PET-OMAD-S (machine-learned potential) predicts that TiAl3-type TaGa$_{3}$ ((001)-plane biaxial strain: -1%) (remark: without LO-TO splitting) has a highest optical phonon frequency at Γ of 231 cm^-1.

In the lab, ZnO (zincite, P63mc) shows a density of 5.68 g/cm³ (from specific gravity). PBE+D3(BJ) gives zinc oxide (ZnO) [No. 129] a crystal density of 5.013 g cm⁻³, an average distance from each atom to its closest neighbor of 2.009 angstrom, an a-axis lattice constant of 3.974 angstrom, a unit cell dimension c of 3.414 angstrom and an avg. NN distance at the Zn site (4 neighbors) of 2.009 angstrom.

HSE06 predicts that RbAu$_{3}$PI [No. 156] (shear strain of +3% between the [11-20] and [0001] directions) has a theoretical band-gap energy of 0.64 eV.

PBE predicts that MgPt$_{3}$N$_{3}$F$_{3}$ [No. 6] (biaxially strained by -3% in the (001) plane, cell otherwise fixed) has an average distance from each atom to its closest neighbor of 1.900 angstrom, a shortest bond length from Pt to its first coordination sphere of 1.812 angstrom and a distance from platinum to the furthest atom in its first coordination sphere of 2.081 angstrom.

r²SCAN gives AgIn [No. 123] an a-axis lattice constant of 3.086 angstrom, a unit cell dimension c of 4.293 angstrom, a crystal density of 9.047 g cm⁻³, an average distance from each atom to its closest neighbor of 3.061 angstrom, a shortest bond length from In to its first coordination sphere of 3.061 angstrom and a distance from indium to the furthest atom in its first coordination sphere of 3.086 angstrom.

PBE predicts that Re$_{2}$Pb [No. 139] (remark: doubtful: it includes the strain energy of another functional's geometry) has a formation enthalpy of 0.64 eV/atom.

SevenNet-0 (machine-learned potential) predicts that LaYFe$_{2}$O$_{6}$ [No. 123] has an average volume per atom of 12.1 Å³/atom.

PET-OMat-S (machine-learned potential) predicts that Al$_{2}$CTe [No. 160] (shear strain of +4.5% between the [1-100] and [0001] directions) has an energy relative to the unstrained structure of 2.293 meV per atom and a tangential stress of 0.864 GPa.